First-principles data

Compound, Symmetry, Case, Functional, Remark, Total magnetic moment per atom [Bohr magnetons per atom], measured
NiPt3, P4/nmm, -, DFT-PBEsol, -, 0.20, -
Cr2Te2BrI, Pmm2, ferromagnetic configuration, HSE03, -, 1.02, -
IrCo5Ag2, Amm2, uniaxial [001] strain of +1%, DFT-PBEsol, -, 1.22, -
MnFePt3Ni3, C2/m, -, r²SCAN-L, -, 1.23, -
Pu3Sn, P4mm, +1.5% biaxial strain in the (100) plane, hybrid DFT (HSE06), -, 0.00, -
ScTiMn4, P4/mmm, -, DFT (LDA), -, 0.00, -
Fe3Co5Pd2, P3m1, -, DFT (r2SCAN), -, 1.83, -
rock-salt nickel(II) oxide, -, +0.8% equibiaxial strain in (001), WC, not the ground state, 0.81, -
V2CoNiSi2, P-4m2, -0.5% equibiaxial strain in (001), mBEEF, doubtful, 0.16, -
CrRh2Pb, I4/mmm, -, MS0, -, 0.00, -
Fe3Pt12Al, P4/mmm, +2.25% biaxial (001) strain at constant perpendicular cell length, hybrid DFT (HSE06), -, 0.43, -
Sc2IrCo, P4/mmm, "P4/mmm-type order, 67% pairs of dissimilar atoms", optPBE-vdW, -, 0.06, -
NpSi, P21/m, +3% equibiaxial strain in (100), PBEsol+SOC, -, 0.00, -
BaCaMn4Bi4, Pm, -, WC, not the ground state, 1.36, -
FeCoPd4Ni5, Cm, +1.5% equibiaxial strain in (001), DFT-PBEsol, -, 0.85, -
hcp cobalt, P63/mmc, "[1-100] axis strained by -2.4%, remaining dimensions unchanged", PBEsol+SOC, -, 1.54, unstrained Co (P63/mmc): saturation moment per atom 1.7 μB (bulk)